* Sc3Hf2N4 (C2/m): DFT-r2SCAN calculated band gap 0.00 eV